Computed values

| Formula | Symmetry | System | Method | Remark | Formation energy [eV] |
|---|---|---|---|---|---|
| CsCO₃ | R3̄c | neutral Vac_O, pure-element reservoirs, 40-atom supercell | DFT (LDA) | doubtful: it includes the strain energy of another functional's geometry | -1.25 |
| Sc₃ZrSb₂ | P4̄m2 | neutral Zrᵢ, pure-element reservoirs, 24-atom supercell | vdW-DF3-opt2 | doubtful: it includes the strain energy of another functional's geometry | 2.64 |